stack of SiO2 on the polar faces of Al0.25Ga0.75N, Al0.25Ga0.75N/SiO2 interface no. 2, Al0.25Ga0.75N (000-1) N-face by TASK (remark: one small model of the interface; the same calculation in HSE06 missed its lab check) => ΔEv (Al0.25Ga0.75N VBM − a-SiO2 VBM) 0.70 eV, conduction-band discontinuity ΔEc, amorphous SiO2 minus Al0.25Ga0.75N 4.12 eV
stack of pseudomorphic Ge on Si(001), at interface 2 by HSE06 (remark: this method missed its lab check) => valence band offset (VBM of Ge less that of Si) 0.96 eV
stack of orthorhombic Hf0.5Zr0.5O2(100) on amorphous Al2O3, at interface 1 by HSE06 (remark: one small model of the interface; this method missed its lab check) => valence band offset (VBM of orthorhombic Hf0.5Zr0.5O2 less that of amorphous Al2O3) -0.33 eV, conduction band offset (CBM of amorphous Al2O3 less that of orthorhombic Hf0.5Zr0.5O2) 0.20 eV
pseudomorphic In0.5Ga0.5As/InP(001) heterostructure, at interface 1 by TASK (remark: the alloy is an ordered stand-in; the same calculation in HSE06 missed its lab check) => valence band offset (VBM of In0.5Ga0.5As less that of InP) 0.47 eV
stack of amorphous Al2O3 on bixbyite In2O3(001), at interface 1 by HSE06 (remark: one small model of the interface; this method missed its lab check) => valence band offset (VBM of bixbyite In2O3 less that of amorphous Al2O3) 0.18 eV, conduction band offset (CBM of amorphous Al2O3 less that of bixbyite In2O3) 2.66 eV
Al2O3/SiO2 stack on a (001)-oriented silicon substrate, with SiO2 next to the silicon, interface 1, the upper (001) face of Si against SiO2 by HSE06 (remark: one small model of the interface; this method missed its lab check) => valence band discontinuity, Ev(Si) − Ev(amorphous SiO2) 3.81 eV, conduction band edge offset between Si and amorphous SiO2 (positive when the Si edge is lower) 2.54 eV
stack of amorphous Al2O3 on monolayer WSe2, at interface 2 by HISS (remark: one small model of the interface; the same calculation in HSE06 missed its lab check) => valence band offset (VBM of monolayer WSe2 less that of amorphous Al2O3) 2.79 eV, conduction band offset (CBM of amorphous Al2O3 less that of monolayer WSe2) 1.90 eV
WS2/CuBiP2S6 heterostructure (monolayer on polar monolayer), 2×2/1×1 stacking, polar layer strained to match, polarization pointing toward WS2 on its Cu side by HSE06 on r2SCAN+rVV10 geometries (remark: not checked against measurements) => VBO (WS2 − polar layer) 0.546 eV, WS2 VBM vs. vacuum below the polar layer -6.341 eV, WS2 CBM referenced to the vacuum level on the polar-layer side -4.073 eV
a stack of amorphous La2O3 on amorphous SiO2, interface 2 by HSE06 (remark: one small model of the interface; this method missed its lab check) => valence-band-edge difference, amorphous La2O3 minus amorphous SiO2 2.17 eV, conduction band offset (CBO) of amorphous SiO2 relative to amorphous La2O3, positive if the SiO2 CBM is higher 0.58 eV
a stack of SiO2 on Si0.75Ge0.25(110) strained to Si, interface 1 by HISS (remark: one small model of the interface; the same calculation in HSE06 missed its lab check) => ΔEv (Si0.75Ge0.25 VBM − a-SiO2 VBM) 4.31 eV, conduction-band discontinuity ΔEc, amorphous SiO2 minus Si0.75Ge0.25 3.07 eV
a-HfO2/a-SiO2 stack, at interface 2 by HISS (remark: one small model of the interface; the same calculation in HSE06 missed its lab check) => valence-band-edge difference, amorphous HfO2 minus amorphous SiO2 0.58 eV, conduction band offset (CBO) of amorphous SiO2 relative to amorphous HfO2, positive if the SiO2 CBM is higher 1.61 eV
WS2/CuGaP2Se6 heterostructure (monolayer on polar monolayer), 2×2 WS2 on the Cu-free side of a 1×1 polar layer, the latter strained to match with its dipole pointing away from the interface by rev-vdW-DF2 with spin-orbit coupling (remark: not checked against measurements) => VBO (WS2 − polar layer) 0.092 eV, WS2 VBM vs. vacuum below the polar layer -5.386 eV, conduction band offset ΔEc (WS2 minus polar layer) 0.885 eV, WS2 CBM referenced to the vacuum level on the polar-layer side -3.772 eV
HfSe2/Ga2Se3 heterobilayer with polar α-In2Se3-type Ga2Se3, 1×1/1×1 stacking, polar layer strained to match, polarization pointing toward HfSe2 on its tetrahedral side by r2SCAN+rVV10 (remark: not checked against measurements; rough, as the gap is nearly or fully closed) => VBO (HfSe2 − polar layer) -0.862 eV, HfSe2 VBM vs. vacuum below the polar layer -7.171 eV, conduction band offset ΔEc (HfSe2 minus polar layer) -1.387 eV, HfSe2 CBM referenced to the vacuum level on the polar-layer side -6.243 eV
a stack of SiO2 on Si(001) under 1.5% biaxial tension, interface 1 by HISS (remark: one small model of the interface; the same calculation in HSE06 missed its lab check) => valence band discontinuity, Ev(Si) − Ev(amorphous SiO2) 4.03 eV, conduction band edge offset between Si and amorphous SiO2 (positive when the Si edge is lower) 3.37 eV
monolayer MoS2 on a polar monolayer of CuInP2S6, 2×2 on 1×1 cells, the polar layer strained to fit, the polar layer's dipole away from MoS2, which lies on its side without the Cu by rev-vdW-DF2 with spin-orbit coupling (remark: not checked against measurements) => VBO (MoS2 − polar layer) 0.493 eV, MoS2 VBM vs. vacuum below the polar layer -5.634 eV, conduction band offset ΔEc (MoS2 minus polar layer) 0.893 eV, MoS2 CBM referenced to the vacuum level on the polar-layer side -3.954 eV
stack of SiO2 on GaN(1-100), at interface 2 by TASK (remark: one small model of the interface; the same calculation in HSE06 missed its lab check) => ΔEv (GaN VBM − a-SiO2 VBM) 1.08 eV, conduction-band discontinuity ΔEc, amorphous SiO2 minus GaN 4.31 eV
WS2/Ga2S3 heterobilayer with polar α-In2Se3-type Ga2S3, 2×2/√3×√3 stacking, 30° rotation, mismatch taken up by the polar layer, its dipole and fourfold-coordinated side facing WS2 by rev-vdW-DF2 (remark: not checked against measurements) => VBO (WS2 − polar layer) -0.216 eV, WS2 VBM vs. vacuum below the polar layer -7.245 eV, conduction band offset ΔEc (WS2 minus polar layer) 0.054 eV, WS2 CBM referenced to the vacuum level on the polar-layer side -5.358 eV
stack of SiO2 on 4H-SiC(11-20), at interface 2 by r²SCAN (remark: one small model of the interface; the same calculation in HSE06 missed its lab check) => valence band offset (VBM of 4H-SiC less that of amorphous SiO2) 1.68 eV, conduction band offset (CBM of amorphous SiO2 less that of 4H-SiC) 2.08 eV
GeO2/Ge(110) system, at interface 2 by r²SCAN (remark: one small model of the interface; the same calculation in HSE06 missed its lab check) => valence band discontinuity, Ev(Ge) − Ev(amorphous GeO2) 2.74 eV, conduction band edge offset between Ge and amorphous GeO2 (positive when the Ge edge is lower) 0.93 eV
Al2O3/Si(001) system, interface 2, the lower (001) face of Si against Al2O3 by HSE06 (remark: one small model of the interface; this method missed its lab check) => valence band discontinuity, Ev(Si) − Ev(amorphous Al2O3) 3.43 eV, conduction band edge offset between Si and amorphous Al2O3 (positive when the Si edge is lower) 0.88 eV
stack of Al2O3 on Al0.25Ga0.75N(0001), Al0.25Ga0.75N/Al2O3 interface no. 2, Al0.25Ga0.75N (000-1) N-face by TASK (remark: one small model of the interface; the same calculation in HSE06 missed its lab check) => ΔEv (Al0.25Ga0.75N VBM − a-Al2O3 VBM) 0.84 eV, conduction-band discontinuity ΔEc, amorphous Al2O3 minus Al0.25Ga0.75N 1.61 eV
monolayer GaSe-type AlS on a polar monolayer of CuInP2S6, √3×√3 on 1×1 cells, rotated by 30°, the polar layer strained to fit, the polar layer's dipole away from GaSe-type AlS, which lies on its side without the Cu by rev-vdW-DF2 with spin-orbit coupling (remark: not checked against measurements) => valence band offset (GaSe-type AlS's edge minus the polar layer's) 0.106 eV, valence band edge of GaSe-type AlS relative to the vacuum below the polar layer -5.943 eV, conduction band offset (GaSe-type AlS's edge minus the polar layer's) 0.700 eV, conduction band edge of GaSe-type AlS relative to the vacuum below the polar layer -3.867 eV
HfO2/Ge(001) system, interface 1, the upper (001) face of Ge against HfO2 by TASK (remark: one small model of the interface; the same calculation in HSE06 missed its lab check) => valence band discontinuity, Ev(Ge) − Ev(amorphous HfO2) 1.47 eV, conduction band edge offset between Ge and amorphous HfO2 (positive when the Ge edge is lower) 3.13 eV
stack of La-doped HfO2/SiO2 on Si(001), interface 1, the upper (001) face of Si against SiO2 by TASK (remark: one small model of the interface; the same calculation in HSE06 missed its lab check) => valence band discontinuity, Ev(Si) − Ev(amorphous SiO2) 3.70 eV, conduction band edge offset between Si and amorphous SiO2 (positive when the Si edge is lower) 3.79 eV
stack of amorphous HfO2 on monolayer MoS2, at interface 1 by HISS (remark: one small model of the interface; the same calculation in HSE06 missed its lab check) => valence band offset (VBM of monolayer MoS2 less that of amorphous HfO2) 1.25 eV, conduction band offset (CBM of amorphous HfO2 less that of monolayer MoS2) 2.96 eV
ML GaS atop polar ML α-In2Se3, 30°-twisted 2×2-on-√3×√3 heterostructure, misfit strain in the polar layer, its octahedral side in contact, its dipole directed away from GaS by HSE06 on r2SCAN+rVV10 geometries (remark: not checked against measurements) => VBO (GaS − polar layer) 0.319 eV, GaS VBM vs. vacuum below the polar layer -5.431 eV, conduction band offset ΔEc (GaS minus polar layer) 1.959 eV, GaS CBM referenced to the vacuum level on the polar-layer side -2.307 eV
SnSe2/Ga2Se3 heterobilayer with polar α-In2Se3-type Ga2Se3, 1×1/1×1 stacking, polar layer strained to match, polarization pointing toward SnSe2 on its tetrahedral side by r2SCAN+rVV10 (remark: not checked against measurements; rough, as the gap is nearly or fully closed) => VBO (SnSe2 − polar layer) -1.061 eV, SnSe2 VBM vs. vacuum below the polar layer -7.510 eV, conduction band offset ΔEc (SnSe2 minus polar layer) -1.482 eV, SnSe2 CBM referenced to the vacuum level on the polar-layer side -6.389 eV
PtSe2/Ga2Se3 heterobilayer with polar α-In2Se3-type Ga2Se3, 1×1/1×1 stacking, polar layer strained to match, polarization pointing toward PtSe2 on its tetrahedral side by HSE06 on r2SCAN+rVV10 geometries (remark: not checked against measurements) => VBO (PtSe2 − polar layer) -0.902 eV, PtSe2 VBM vs. vacuum below the polar layer -7.317 eV, PtSe2 CBM referenced to the vacuum level on the polar-layer side -5.354 eV
a-Y2O3/a-SiO2 stack, at interface 1 by HSE06 (remark: one small model of the interface; this method missed its lab check) => valence-band-edge difference, amorphous Y2O3 minus amorphous SiO2 1.42 eV, conduction band offset (CBO) of amorphous SiO2 relative to amorphous Y2O3, positive if the SiO2 CBM is higher 0.90 eV
a-Al2O3/a-SiO2 stack, at interface 1 by HSE06 (remark: one small model of the interface; this method missed its lab check) => valence-band-edge difference, amorphous Al2O3 minus amorphous SiO2 0.52 eV, conduction band offset (CBO) of amorphous SiO2 relative to amorphous Al2O3, positive if the SiO2 CBM is higher 1.51 eV
WS2/CuInP2S6 heterostructure (monolayer on polar monolayer), 2×2/1×1 stacking, polar layer strained to match, polarization pointing toward WS2 on its Cu side by rev-vdW-DF2 with spin-orbit coupling (remark: not checked against measurements) => VBO (WS2 − polar layer) 0.446 eV, WS2 VBM vs. vacuum below the polar layer -6.138 eV, conduction band offset ΔEc (WS2 minus polar layer) 0.720 eV, WS2 CBM referenced to the vacuum level on the polar-layer side -4.527 eV
a stack of pseudomorphic AlAs on GaAs(001), interface 1 by HISS (remark: the same calculation in HSE06 missed its lab check) => valence band offset (VBM of GaAs less that of AlAs) 0.56 eV